First-principles data

| Compound | Space group | Theory | Result |
|---|---|---|---|
| rhombohedral MgBeZn$_2$Te$_4$ | R3m | DFT-HSE06 | lowest q = 0 optical phonon frequency ν$_{opt}$ (minus sign if imaginary) 34.29 1/cm |
| tetragonal LiCu$_2$Ni | P4/mmm | DFT-HSE06 | computed band gap 0.00 eV |